Simulation summary

4H-NbSe2 in P-6m2, No. 187, free-standing 2D crystal, 1 monolayer / PBE+D3(BJ) / cleavage energy 0.61 J/m²